Simulation summary

Calculations on the reaction O-WF5* + H2O2 → O-WF4(OOH)* + HF (co-reactant's ligand exchange; following O-H* + WF6 → O-WF5* + HF; the grafted W is bonded to one O of the surface) on α-cristobalite SiO2(101) with 4.9 single silanols per nm² (1.63 nm² cell) with r2SCAN+rVV10 yield a r(W-O), bond formed, in the product geometry of 1.90 Å and a r(H-O), bond formed, in the product geometry of 0.96 Å.